Relaxed structures from a DFT study of a vacancy of W beside an adatom of H in free-standing monolayer 2H-WSe2

They can include metastable forms and reference structures, such as a clean host or a free molecule. Learned potentials proposed many of the starting structures, and made any amorphous part.

A slab (HSe72W35, charge -1), relaxed in rev-vdW-DF2:
108
Lattice="19.8263 0 0 -9.9132 17.1701 0 0 0 19" pbc="T T F"
Se 6.587 1.897 7.216
Se 9.908 1.905 7.228
Se 13.219 1.901 7.247
Se -0.015 2.013 7.223
Se -1.662 4.798 7.23
Se 4.937 4.756 7.216
Se 8.248 4.762 7.225
Se 11.558 4.763 7.228
Se 14.866 4.758 7.236
Se 1.653 4.857 7.185
Se -3.306 7.644 7.214
Se 6.604 7.629 7.229
Se 9.904 7.628 7.228
Se 13.212 7.628 7.223
Se 0 7.666 7.214
Se 3.313 7.66 7.221
Se -4.947 10.486 7.214
Se -1.637 10.502 7.218
Se 1.669 10.513 7.227
Se 4.968 10.51 7.24
Se 8.256 10.498 7.248
Se 11.553 10.496 7.238
Se -6.591 13.334 7.233
Se -3.275 13.338 7.215
Se 0.026 13.359 7.227
Se -8.184 16.155 7.234
Se -4.882 16.173 7.187
Se -1.624 16.209 7.222
Se 1.673 16.217 7.24
Se 3.213 1.855 7.257
Se 16.536 1.889 7.268
Se 3.332 13.37 7.256
Se 6.632 13.376 7.287
Se 9.905 13.376 7.272
Se 4.987 16.225 7.286
Se 8.489 16.347 7.646
W 13.211 0.004 8.938
W 4.922 2.842 8.887
W 8.242 2.85 8.901
W 11.556 2.86 8.914
W 14.863 2.857 8.933
W 18.125 2.92 8.939
W 1.548 2.982 8.873
W 3.304 5.749 8.896
W 6.589 5.712 8.901
W 9.903 5.717 8.905
W 13.21 5.724 8.906
W -3.315 5.755 8.905
W 0.009 5.771 8.897
W -4.955 8.586 8.9
W -1.653 8.601 8.899
W 1.655 8.607 8.903
W 4.96 8.595 8.911
W 8.255 8.577 8.915
W 11.562 8.578 8.907
W -6.587 11.421 8.906
W -3.291 11.438 8.9
W 6.609 11.439 8.939
W 9.905 11.443 8.936
W 0.012 11.454 8.907
W 3.312 11.454 8.924
W 11.591 14.236 8.946
W -4.911 14.293 8.9
W -1.632 14.3 8.903
W 1.662 14.312 8.924
W -6.557 17.02 8.876
W -3.283 17.157 8.897
W 0.01 17.168 8.911
W 16.496 0.015 9.005
W 4.963 14.312 8.964
W 8.261 14.277 9.007
Se 3.198 1.847 10.493
Se -0.019 1.989 10.535
Se -8.196 16.155 10.545
Se 6.573 1.899 10.574
Se 9.894 1.909 10.588
Se 13.198 1.92 10.611
Se 16.518 1.956 10.643
Se 4.931 4.743 10.573
Se -1.658 4.837 10.59
Se 1.65 4.833 10.595
Se 8.243 4.759 10.579
Se 11.555 4.772 10.588
Se 14.863 4.786 10.59
Se 3.304 7.645 10.584
Se 6.6 7.614 10.589
Se 9.91 7.62 10.588
Se 13.217 7.631 10.584
Se -3.305 7.651 10.587
Se -0.001 7.662 10.584
Se -4.94 10.482 10.588
Se -1.643 10.498 10.585
Se 1.654 10.499 10.595
Se 4.952 10.483 10.609
Se 8.261 10.469 10.612
Se 11.576 10.477 10.592
Se -6.552 13.314 10.593
Se -3.277 13.338 10.586
Se 9.951 13.326 10.647
Se 0.007 13.353 10.595
Se 3.297 13.35 10.619
Se -4.903 16.183 10.597
Se -1.64 16.209 10.585
Se 1.642 16.217 10.608
Se 6.593 13.317 10.652
Se 4.917 16.222 10.651
Se 8.278 16.226 10.727
H 7.371 15.703 11.815
